Calculated properties

At the r2SCAN level, tetragonal Y₂NiGa (P4/mmm, #123) shows a cell volume per atom of 21.0 Å^3/atom.
At the SevenNet-0 (machine-learned potential) level, Sr4Ni4Sn2Si5Ge (Cm) shows a B0 of 70 GPa.
According to r2SCAN, a neutral Pt antisite on the Sc site (4-fold site) in hexagonal Sc₆PtSe₂ (P6̄2m, #189) (27-atom supercell, referenced to the pure elements) has a defect formation energy of -1.01 eV.
According to PBEsol, a neutral B vacancy (site 2 of 2) in trigonal Ga₂BP₃ (P3m1, #156) (48-atom supercell) (remark: doubtful: the moment doesn't fit the electron count, so bands are partly filled on this k-mesh) has a cell spin magnetic moment of 0.556 μ_B and a max. atomic spin moment ms of 0.060 μ_B.